Calculated properties

compound; symmetry; system; functional; result; lab value
wurtzite GaP; P63mc; -; DFT-LDA; average electron effective mass 0.17 m0; GaP (F-43m): electron mass 0.25 m_e (n-type, cyclotron mass, B along [100], pulsed-field cyclotron resonance)
orthorhombic AgCdInSb2; No. 36; -1% isotropic strain within the (001) plane; GGA-PBE; volume per atom 26.1 Å³ per atom; -
trigonal Cu2ScGaO4; No. 164; -; SevenNet-l3i5 (machine-learned potential); volume per atom 12.2 Å³ per atom; -
trigonal TaW2MoN4; No. 164; -0.8% isotropic strain within the (0001) plane; GGA-PBEsol; volume per atom 10.0 Å³ per atom; -
Sc2Se2Te; -; sheet, under an in-plane biaxial strain of -1.5%; GGA-PBE; "hole conductivity effective mass (directional harmonic mean) 0.258 m0; energy relative to the unstrained structure 3.984 meV atom⁻¹; mean in-plane 2D stress (positive = tensile) -1.554 N/m"; -
monoclinic ScYN2; No. 12; -; GGA-PBEsol; formation energy -1.94 eV/atom; -
monoclinic ZrNbGe2Si2; No. 5; -; GGA-PBEsol; formation energy -0.58 eV/atom; -
monoclinic W2Se3S; No. 8; -1.5% isotropic strain within the (100) plane; PET-OMat-S+D3(BJ) (machine-learned potential); volume per atom 19.0 Å³ per atom; -